First-principles data

Task: estimate the r2SCAN result for interstitial Ca in amorphous La2Si2O7 (net charge +2, mean of the cells) (remark: a learned potential made the glass).
Answer: q_Bader(Ca) at the starting point of migration 1.64 e, total magnetic moment in the initial state of migration 0.0 μ_B, d_min(Ca–X), X = any atom, migration initial state 2.33 angstrom and elastic strain energy of the glass network at the start of migration 2.33 eV

Task: estimate the r2SCAN result for cleavage through a sheet of Ca on Mo sites in the (100) plane of Mo (space group Im-3m) (2.52 Ca per nm² or 1 per 4 primitive cells of the plane, neutral cell, cut between atomic planes 1.58 Å apart, with Ca on the relaxed surface after cleaving) (remark: r2SCAN probably overstates the clean faces' magnetism).
Answer: partial charge on calcium from Bader analysis 1.27 e, shortest calcium-molybdenum distance 3.25 angstrom and Ca height above the topmost host atom 0.99 angstrom

Q: What does r2SCAN give for Ca migration by the vacancy mechanism in ScAl (space group Pm-3m) (on Sc's site, paired with a vacancy of Sc)?
A: The Bader charge on Ca at the saddle point is 1.17 e, the Ca magnetic moment at the saddle point is 0 μ_B, the relaxation volume ΔV_rel at the transition state is 8.6 Å3, the nearest calcium-aluminum distance at the transition state is 2.95 angstrom and the nearest calcium-scandium distance at the transition state is 3.21 angstrom.

Q: What does r2SCAN give for the Si–Ca complex (Si_Y–Ca_Y) in C-type Y2O3 (charge 0, on the Y site with 6 O at 2.25 to 2.33 Å, atom: Ca with 6 O at 2.26 to 2.78 Å, part of the defect)?
A: The QTAIM atomic charge of Ca in the ground state is 1.57 e.

Task: estimate the r2SCAN result for vacancy-assisted Ca migration in vanadium nitride V2N (space group P-31m) (replacing vanadium, with a vanadium-site vacancy as its partner).
Answer: Bader charge on Ca at the saddle point 1.17 e, Ca magnetic moment at the saddle point 0 μ_B, relaxation volume ΔV_rel at the transition state 6.9 Å3, nearest calcium-nitrogen distance at the transition state 2.16 angstrom and nearest calcium-vanadium distance at the transition state 2.80 angstrom